{"formula": "AlCuSr₂", "sg": "R3m", "case": "on the lattice of Sr2PtAl", "xc": "r2SCAN+rVV10", "D(E) averaged from about 0.2 eV below to about 0.2 eV above EF [states/eV per atom]": 0.928, "mean Fermi speed [10⁵ m/s]": 3.325}
{"formula": "V2AlC MAX phase", "sg": "P63/mmc", "case": "+3% uniaxial strain along [1-100]", "xc": "DFT (PBEsol)", "D(E) averaged from about 0.2 eV below to about 0.2 eV above EF [states/eV per atom]": 0.569, "elastic strain energy [meV per atom]": 10.20, "stress along the uniaxial loading direction (positive for tension) [GPa]": 9.046}
{"formula": "Al₃OsMn₂", "sg": "P4/mmm", "xc": "PBEsol+SOC", "D(E) averaged from about 0.2 eV below to about 0.2 eV above EF [states/eV per atom]": 0.839, "max. atomic spin moment ms [Bohr magnetons]": 2.040, "maximum absolute local orbital moment [Bohr magnetons]": 0.040}
{"formula": "CaZnSi", "sg": "Imma", "case": "on the lattice of CaAlSi", "xc": "r2SCAN meta-GGA", "D(E) averaged from about 0.2 eV below to about 0.2 eV above EF [states/eV per atom]": 0.327, "directionally averaged bare plasma frequency [eV]": 5.331, "ρ0λ averaged over transport directions [10⁻¹⁶ Ω m²]": 14.94}
{"formula": "NbSi₄C₅", "sg": "P3m1", "xc": "r2SCAN meta-GGA", "D(E) averaged from about 0.2 eV below to about 0.2 eV above EF [states/eV per atom]": 0.314}
{"formula": "CoAl4", "sg": "I4/mmm", "case": "+2.25% shear strain between [110] and [001]", "xc": "r2SCAN meta-GGA", "D(E) averaged from about 0.2 eV below to about 0.2 eV above EF [states/eV per atom]": 0.386, "directionally averaged bare plasma frequency [eV]": 6.460, "ρ0λ averaged over transport directions [10⁻¹⁶ Ω m²]": 9.853, "elastic strain energy [meV per atom]": 1.397, "shear stress τ [GPa]": 1.406}
{"formula": "Ag₅Pd", "sg": "Cmmm", "case": "+0.8% biaxial strain in the (100) plane", "xc": "r2SCAN meta-GGA", "D(E) averaged from about 0.2 eV below to about 0.2 eV above EF [states/eV per atom]": 0.247, "elastic strain energy [meV per atom]": 0.601, "average of the two in-plane principal stresses (tension taken as positive) [GPa]": 0.757}
{"formula": "MgNiCuZn", "sg": "F-43m", "case": "at 2.5 GPa", "xc": "SCAN", "D(E) averaged from about 0.2 eV below to about 0.2 eV above EF [states/eV per atom]": 0.401, "mean Fermi speed [10⁵ m/s]": 8.023}
{"formula": "Ga₃MgSr", "sg": "I4̄m2", "case": "on the lattice of SrMgAl3", "xc": "revTPSS", "D(E) averaged from about 0.2 eV below to about 0.2 eV above EF [states/eV per atom]": 0.276}
{"formula": "MoTeS₄", "sg": "P2/m", "xc": "rVV10", "remark": "doubtful: it relaxed to a cell whose proportions differ from the given one's by over 8%", "D(E) averaged from about 0.2 eV below to about 0.2 eV above EF [states/eV per atom]": 0.510, "spin polarization near the Fermi level [%]": -16.30, "modulus of rigidity (Hill average) [GPa]": 16.57, "polycrystalline Young's modulus (Hill) [GPa]": 43.45, "max. atomic spin moment ms [Bohr magnetons]": 0.552, "isotropic Poisson ratio (VRH)": 0.311}
{"formula": "Ni₂ScSi₂", "sg": "I4/mmm", "xc": "DFT (PBEsol)", "D(E) averaged from about 0.2 eV below to about 0.2 eV above EF [states/eV per atom]": 0.695, "modulus of rigidity (Hill average) [GPa]": 64.78, "polycrystalline Young's modulus (Hill) [GPa]": 170.7, "stiffness matrix element C11 [GPa]": 226.6, "stiffness matrix element C12 [GPa]": 85.09, "stiffness matrix element C13 [GPa]": 137.0}
{"formula": "NbTiSi", "sg": "P4/nmm", "xc": "DFT-LDA", "D(E) averaged from about 0.2 eV below to about 0.2 eV above EF [states/eV per atom]": 0.603}
{"formula": "body-centered cubic molybdenum", "case": "-1.5% uniaxial strain along [001]", "xc": "HSE06 hybrid DFT", "D(E) averaged from about 0.2 eV below to about 0.2 eV above EF [states/eV per atom]": 0.445, "mean Fermi speed [10⁵ m/s]": 9.719}
{"formula": "GaRuSr₂N", "sg": "P4/mmm", "xc": "r2SCAN meta-GGA", "D(E) averaged from about 0.2 eV below to about 0.2 eV above EF [states/eV per atom]": 0.412, "directionally averaged bare plasma frequency [eV]": 4.554, "in-plane Drude plasma frequency [eV]": 4.538, "ħω_p,c [eV]": 4.584, "ρ0λ averaged over transport directions [10⁻¹⁶ Ω m²]": 15.92, "basal-plane ρλ [10⁻¹⁶ Ω m²]": 16.47}
{"formula": "PdRhMg₄", "sg": "P4/mmm", "xc": "WC", "D(E) averaged from about 0.2 eV below to about 0.2 eV above EF [states/eV per atom]": 0.356}
{"formula": "Ti4GaGe", "sg": "P-6m2", "case": "on the lattice of Ti4GaSn", "xc": "DFT-LDA", "D(E) averaged from about 0.2 eV below to about 0.2 eV above EF [states/eV per atom]": 1.087}
{"formula": "Ti3Ir", "sg": "Fm-3m", "xc": "r2SCAN+SOC", "remark": "doubtful: the cells may be in different spin or electronic states, so their differences needn't come from the stated change", "D(E) averaged from about 0.2 eV below to about 0.2 eV above EF [states/eV per atom]": 1.488}
{"formula": "NiTiHf₂", "sg": "P4mm", "xc": "WC", "D(E) averaged from about 0.2 eV below to about 0.2 eV above EF [states/eV per atom]": 0.955, "mean Fermi speed [10⁵ m/s]": 2.646}
{"formula": "RhMoNbTa", "sg": "F4̄3m", "xc": "PBEsol+SOC", "D(E) averaged from about 0.2 eV below to about 0.2 eV above EF [states/eV per atom]": 1.002}
{"formula": "HfRu₂Ge₂", "sg": "I4/mmm", "case": "on the lattice of Co2HfGe2", "xc": "r2SCAN meta-GGA", "D(E) averaged from about 0.2 eV below to about 0.2 eV above EF [states/eV per atom]": 0.659}
{"formula": "Y2ZrScP2", "sg": "Immm", "case": "+1.6% biaxial strain in the (001) plane, other dimensions held", "xc": "r2SCAN+D3(BJ)", "D(E) averaged from about 0.2 eV below to about 0.2 eV above EF [states/eV per atom]": 1.076, "elastic strain energy [meV per atom]": 6.754, "average of the two in-plane principal stresses (tension taken as positive) [GPa]": 3.214}
{"formula": "L12 SnNi₃", "sg": "Pm3̄m", "case": "-1.5% biaxial strain in the (001) plane", "xc": "HSE12", "D(E) averaged from about 0.2 eV below to about 0.2 eV above EF [states/eV per atom]": 0.278, "mean Fermi speed [10⁵ m/s]": 3.243, "elastic strain energy [meV per atom]": 4.910, "average of the two in-plane principal stresses (tension taken as positive) [GPa]": -4.360}
{"formula": "Sn₂Cu", "sg": "I4/mcm", "case": "on the lattice of AgSn2", "xc": "MS1", "D(E) averaged from about 0.2 eV below to about 0.2 eV above EF [states/eV per atom]": 0.429}
{"formula": "V4GaSiN2", "sg": "P-6m2", "xc": "TM", "D(E) averaged from about 0.2 eV below to about 0.2 eV above EF [states/eV per atom]": 0.839}
{"formula": "SrNi2Si", "sg": "R-3m", "xc": "r2SCAN+rVV10", "D(E) averaged from about 0.2 eV below to about 0.2 eV above EF [states/eV per atom]": 0.572, "mean Fermi speed [10⁵ m/s]": 5.118}
{"formula": "MoScC₂", "sg": "P6₃/mmc", "xc": "DFT-LDA", "D(E) averaged from about 0.2 eV below to about 0.2 eV above EF [states/eV per atom]": 0.648}
{"formula": "ZnV₃", "sg": "Pm3̄n", "case": "on the lattice of V3Au", "xc": "HSE06 hybrid DFT", "D(E) averaged from about 0.2 eV below to about 0.2 eV above EF [states/eV per atom]": 0.368, "spin polarization near the Fermi level [%]": -7.41, "max. atomic spin moment ms [Bohr magnetons]": 0.772}
{"formula": "ordered Hf₁.₅Ti₀.₅CN", "sg": "Pmm2", "xc": "DFT (PBEsol)", "D(E) averaged from about 0.2 eV below to about 0.2 eV above EF [states/eV per atom]": 0.222, "modulus of rigidity (Hill average) [GPa]": 195.1, "polycrystalline Young's modulus (Hill) [GPa]": 469.1, "isotropic Poisson ratio (VRH)": 0.202, "polycrystalline P-wave velocity [km/s]": 6.707, "speed of sound (shear waves, polycrystal) [km/s]": 4.098}
{"formula": "Al₄AgCuIr₂", "sg": "C222", "xc": "TPSS", "D(E) averaged from about 0.2 eV below to about 0.2 eV above EF [states/eV per atom]": 0.082}
{"formula": "AlZnY₂C", "sg": "P4/mmm", "xc": "HSE06 hybrid DFT", "D(E) averaged from about 0.2 eV below to about 0.2 eV above EF [states/eV per atom]": 0.455, "modulus of rigidity (Hill average) [GPa]": 69.41, "polycrystalline Young's modulus (Hill) [GPa]": 166.6, "stiffness matrix element C11 [GPa]": 191.9, "stiffness matrix element C12 [GPa]": 26.58, "stiffness matrix element C13 [GPa]": 50.48}
{"formula": "epsilon-ditungsten carbide", "xc": "HSE12s", "D(E) averaged from about 0.2 eV below to about 0.2 eV above EF [states/eV per atom]": 0.452}
{"formula": "InTiHf₂C", "sg": "P4/mmm", "xc": "DFT (PBEsol)", "D(E) averaged from about 0.2 eV below to about 0.2 eV above EF [states/eV per atom]": 0.667, "modulus of rigidity (Hill average) [GPa]": 88.67, "polycrystalline Young's modulus (Hill) [GPa]": 223.6, "stiffness matrix element C11 [GPa]": 312.2, "stiffness matrix element C12 [GPa]": 71.60, "stiffness matrix element C13 [GPa]": 87.71}